Simulation summary

[RPBE] diffusion of the interstitial F along the (114)[1-10] symmetric tilt grain boundary in C11b WSi2 (remark: not checked against measurements; some host atoms leave their sites in the lowest form): E_seg relative to the same defect in bulk WSi2 (negative = bound) = -3.29 eV